Simulation summary

NASICON-type magnesium titanium phosphate | r2SCAN | rms displacement along one axis at 0 K (Mg): 0.057 Å | rms displacement along one axis at 0 K (Ti): 0.038 Å | rms displacement along one axis at 0 K (P): 0.039 Å | rms displacement along one axis at 0 K (O): 0.059 Å
Cd1 Cs1 Er1 Te3 (Cmcm) | r²SCAN+rVV10 | rms displacement along one axis at 0 K (Cs): 0.051 Å | rms displacement along one axis at 0 K (Er): 0.039 Å | rms displacement along one axis at 0 K (Cd): 0.046 Å | rms displacement along one axis at 0 K (Te): 0.041 Å
As2 Ba2 Mn2 O1 (C2/m) | r2SCAN | rms displacement along one axis at 0 K (Ba): 0.040 Å | rms displacement along one axis at 0 K (Mn): 0.045 Å | rms displacement along one axis at 0 K (As): 0.043 Å | rms displacement along one axis at 0 K (O): 0.067 Å
Ca3Al2O6 (tricalcium aluminate) (I4/mmm) | r2SCAN | rms displacement along one axis at 0 K (Ca): 0.047 Å | rms displacement along one axis at 0 K (Al): 0.042 Å | rms displacement along one axis at 0 K (O): 0.058 Å
MnPO3F·2H2O (P-1) | r²SCAN+U+rVV10 | rms displacement along one axis at 0 K (Mn): 0.047 Å | rms displacement along one axis at 0 K (H): 0.149 Å | rms displacement along one axis at 0 K (P): 0.045 Å | rms displacement along one axis at 0 K (O): 0.067 Å | rms displacement along one axis at 0 K (F): 0.069 Å
Cs2NaCo(CN)6 (cesium sodium hexacyanocobaltate(III)) (P21/c) | r2SCAN | rms displacement along one axis at 0 K (Cs): 0.057 Å | rms displacement along one axis at 0 K (Na): 0.068 Å | rms displacement along one axis at 0 K (Co): 0.045 Å | rms displacement along one axis at 0 K (C): 0.069 Å | rms displacement along one axis at 0 K (N): 0.088 Å
Cl2 Ni1 O6 Se2 Sr2 (P21/c) | r²SCAN+U | rms displacement along one axis at 0 K (Sr): 0.045 Å | rms displacement along one axis at 0 K (Ni): 0.043 Å | rms displacement along one axis at 0 K (Se): 0.039 Å | rms displacement along one axis at 0 K (Cl): 0.060 Å | rms displacement along one axis at 0 K (O): 0.063 Å
Ba1 Co1 O8 P2 (R-3) | r²SCAN+U | rms displacement along one axis at 0 K (Ba): 0.041 Å | rms displacement along one axis at 0 K (Co): 0.034 Å | rms displacement along one axis at 0 K (P): 0.039 Å | rms displacement along one axis at 0 K (O): 0.056 Å